DFT results

formula	system	theory	remark	log₁₀ of the uptake selectivity ratio, TiSi$_{2}$(001) over Si$_{3}$N$_{4}$, at 150 °C	log₁₀ of the uptake selectivity ratio, TiSi$_{2}$(001) over Si$_{3}$N$_{4}$, at 250 °C	log₁₀ of the uptake selectivity ratio, TiSi$_{2}$(001) over Si$_{3}$N$_{4}$, at 350 °C
bare C54-TiSi2(001) versus amorphous Si3N4 with 4.3 NH2 and 4.3 NH per nm²	initial uptake of tris(acetylacetonato)ruthenium with no inhibitor, precursor at 10 Pa	transition-state theory on rev-vdW-DF2//r2SCAN+rVV10 (no better than guessing on published processes)	this method missed its lab check on sticking probabilities; first steps on ideal surfaces, not a film's selectivity; one patch of a glass that a learned potential made; the slab has a lower form; this approach missed its lab check on selectivity; uptake on TiSi2(001) may be too high	16	14.4	13.3